formula, space group, case, functional, remark, result
ZnAgHf, #189, "neutral Ag-site vacancy (VAg) (next to 2 Ag, 6 Hf and 3 Zn), 27-atom simulation cell", r2SCAN+SOC, -, N(E) within ~0.4 eV of EF 0.638 states/eV per atom
Ir18FeSn17, R3m, -, r²SCAN, -, N(E) within ~0.4 eV of EF 0.417 states/eV per atom; electron spin polarization in an energy window around EF -5.09 %; largest single-site spin moment (m_max) 3.488 μ_B
AlTi2N, #194, -, HSE03, -, N(E) within ~0.4 eV of EF 0.357 states/eV per atom
ordered Hf0.25Zr0.75P, #221, "substitutional As impurity at the P site (AsP) (next to 2 Hf and 4 Zr), 1 in every 16 substituted", r²SCAN, -, N(E) within ~0.4 eV of EF 0.435 states/eV per atom
PtSn3S5Te3, #8, "neutral Sn-site vacancy (VSn) (site 3 of 3), 24-atom simulation cell", r2SCAN+D3(BJ), -, N(E) within ~0.4 eV of EF 0.226 states/eV per atom
Mg3Zr2TaZn3Sn3, P-1, -, r²SCAN, -, N(E) within ~0.4 eV of EF 0.411 states/eV per atom; Hill-averaged shear modulus GH 56.95 GPa; Young's modulus E in the Hill approximation 141.6 GPa; max. Γ phonon freq. (computed cell) 310.1 cm⁻¹; ΔH_mix relative to MgZrZnSn (Pmmm) and MgTaZnSn (Pmmm) 3.603 meV/atom; Poisson's ratio (Voigt–Reuss–Hill average) 0.243
SnPd5Ge, #123, "neutral Sn-site vacancy (VSn), 28-atom simulation cell", BEEF-vdW, -, N(E) within ~0.4 eV of EF 0.388 states/eV per atom
Ni2Co5Rh, #59, "neutral Ni-site vacancy (VNi), 32-atom simulation cell", GGA-PBEsol, -, N(E) within ~0.4 eV of EF 1.013 states/eV per atom; electron spin polarization in an energy window around EF -42.27 %; net spin magnetization integrated over the cell 41.91 μ_B; largest single-site spin moment (m_max) 1.811 μ_B
Mo3ScCo8, C2, far pair, TASK, doubtful, N(E) within ~0.4 eV of EF 0.915 states/eV per atom; electron spin polarization in an energy window around EF -11.33 %; net spin magnetization integrated over the cell 17.38 μ_B; largest single-site spin moment (m_max) 1.930 μ_B
W2TiMoTe8, P1, "neutral Te vacancy (site 3 of 4), 24-atom cell", SOGGA, -, N(E) within ~0.4 eV of EF 0.581 states/eV per atom
Hf4GePN2, #187, "neutral P-site vacancy (VP), 32-atom simulation cell", r²SCAN, -, N(E) within ~0.4 eV of EF 0.383 states/eV per atom
IrTa8, #139, "neutral Ta-site vacancy (VTa) (14-fold site), 27-atom simulation cell", HSE, -, N(E) within ~0.4 eV of EF 0.793 states/eV per atom
ordered Zr0.5Ti0.5PdCuAl, #115, "neutral Cu-on-Pd antisite (CuPd), 32-atom simulation cell", HSE, -, N(E) within ~0.4 eV of EF 0.290 states/eV per atom
BaSbP2, #12, -, HSE, -, N(E) within ~0.4 eV of EF 0.035 states/eV per atom
karelianite (V2O3), -, "substitutional Pt impurity at the vanadium site (Pt_{V}), 1 in every 16 substituted", GAM, -, N(E) within ~0.4 eV of EF 0.671 states/eV per atom; electron spin polarization in an energy window around EF 93.73 %; net spin magnetization integrated over the cell 27 μ_B; largest single-site spin moment (m_max) 1.987 μ_B
Mo4TaSi3, #15, "neutral Si-site vacancy (VSi) (next to 8 Mo and 2 Ta), 32-atom simulation cell", r²SCAN, -, N(E) within ~0.4 eV of EF 0.592 states/eV per atom
LaMg4Sr, #216, -, HSE, -, N(E) within ~0.4 eV of EF 0.661 states/eV per atom
AlZn2Pt, #194, "substitutional Si impurity at the Al site (SiAl), 1 in every 8 substituted", r²SCAN, -, N(E) within ~0.4 eV of EF 0.192 states/eV per atom
Mn2IrRh2PtAl2, P-4m2, -, HSE, -, N(E) within ~0.4 eV of EF 0.132 states/eV per atom; electron spin polarization in an energy window around EF 19.83 %; largest single-site spin moment (m_max) 4.151 μ_B
PtCoMn6, #123, "substitutional Ir impurity at the Co site (IrCo), 1 in every 4 substituted", DFT-LDA, doubtful, N(E) within ~0.4 eV of EF 1.499 states/eV per atom; electron spin polarization in an energy window around EF 4.62 %; net spin magnetization integrated over the cell 7.713 μ_B; largest single-site spin moment (m_max) 0.882 μ_B
Ta5GaB2, Fmmm, "neutral Ga-on-Ta antisite (3-fold site), 32-atom cell", DFT-LDA, -, N(E) within ~0.4 eV of EF 0.488 states/eV per atom
ordered Ga0.75Al0.25P0.5Sb0.5, #160, "substitutional Cd impurity at the Ga site (CdGa) (site 1 of 3), 1 in every 12 substituted", SOGGA, -, N(E) within ~0.4 eV of EF 0.121 states/eV per atom
AgSc2Si2, #127, "substitutional Zr impurity at the Sc site (ZrSc), 1 in every 12 substituted", DFT-LDA, -, N(E) within ~0.4 eV of EF 0.473 states/eV per atom
Ni6SiSb, #123, "substitutional Bi impurity at the Si site (BiSi), 1 in every 4 substituted", GGA-PBEsol, -, N(E) within ~0.4 eV of EF 0.675 states/eV per atom
Heusler SnCuRh2, -, -, GGA-PBEsol, -, N(E) within ~0.4 eV of EF 0.474 states/eV per atom
Ir2FeMg, #123, -, MS1, -, N(E) within ~0.4 eV of EF 0.754 states/eV per atom; largest single-site spin moment (m_max) 2.454 μ_B
HfTi3Cr3N7, I4mm, "O substituting for N (site 6 of 7), 7.14% O", GGA-PBEsol, not the ground state, N(E) within ~0.4 eV of EF 0.457 states/eV per atom; electron spin polarization in an energy window around EF 11.50 %; net spin magnetization integrated over the cell 13.93 μ_B; largest single-site spin moment (m_max) 2.365 μ_B
CoPt2, P-62m, "Ni substituting for Pt (12-fold site), 1 in 18", GGA-PBEsol, -, N(E) within ~0.4 eV of EF 1.168 states/eV per atom; net spin magnetization integrated over the cell 25.14 μ_B; largest single-site spin moment (m_max) 2.039 μ_B
Ru2Ta, #141, -, HSE, -, N(E) within ~0.4 eV of EF 0.716 states/eV per atom
In4Co2La3, #143, "neutral La-on-Co antisite (LaCo) (6-fold site), 27-atom simulation cell", HSE, -, N(E) within ~0.4 eV of EF 0.501 states/eV per atom
Mo2YSi2C, #123, "substitutional Ga impurity at the Si site (GaSi), 1 in every 16 substituted", SG4, -, N(E) within ~0.4 eV of EF 0.535 states/eV per atom
Au4PtPdCa, #119, -, HSE, -, N(E) within ~0.4 eV of EF 0.284 states/eV per atom; Hill-averaged shear modulus GH 31.54 GPa; Young's modulus E in the Hill approximation 87.32 GPa; max. Γ phonon freq. (computed cell) 198.9 cm⁻¹; Poisson's ratio (Voigt–Reuss–Hill average) 0.384; longitudinal sound speed in the polycrystalline material 3.418 km/s